DFT results

r2SCAN meta-GGA predicts that Ag2ZnSiO4 in Pc has a C44 of 14.3 GPa, a C55 of 21.1 GPa, a C66 of 15.0 GPa, a C15 of 6.5 GPa, a C25 of 0.5 GPa and a C35 of 7.8 GPa. r2SCAN+rVV10 and r2SCAN predicts that GaBe₂CuTe₄ in I4̄2m has a C11 of 91.1 GPa, a C12 of 43.7 GPa, a C13 of 44.3 GPa, a C33 of 91.7 GPa, a C44 of 44.3 GPa and a C66 of 43.8 GPa. r2SCAN meta-GGA predicts that VCu₃SeS₃ in R3m has a C11 of 77.8 GPa, a C12 of 25.1 GPa, a C13 of 31.6 GPa, a C33 of 75.3 GPa, a C44 of 33.0 GPa and a C14 of 7.2 GPa. r2SCAN+rVV10 and r2SCAN predicts that Ag3NbTe2S2 in Cmm2 has a C11 of 52.4 GPa, a C12 of 22.0 GPa, a C13 of 12.6 GPa, a C22 of 44.7 GPa, a C23 of 11.7 GPa and a C33 of 51.1 GPa. r2SCAN+rVV10 and r2SCAN predicts that bulk Janus 2H-molybdenum sulfide selenide has a C11 of 208 GPa, a C12 of 52.7 GPa, a C13 of 11.2 GPa, a C33 of 50.3 GPa and a C44 of 16.0 GPa. r2SCAN meta-GGA predicts that Ca4AsNSe in I4mm has a C11 of 124 GPa, a C12 of 15.3 GPa, a C13 of 32.7 GPa, a C33 of 116 GPa, a C44 of 36.0 GPa and a C66 of 37.5 GPa. PBEsol+U gives melilite-type MgEu₂Si₂O₇ a C11 of 154 GPa, a C12 of 73.7 GPa, a C13 of 59.6 GPa, a C33 of 144 GPa, a C44 of 40.5 GPa and a C66 of 54.0 GPa. r2SCAN meta-GGA predicts that AlCdCuS₃ in Cm has a C46 of -7.3 GPa.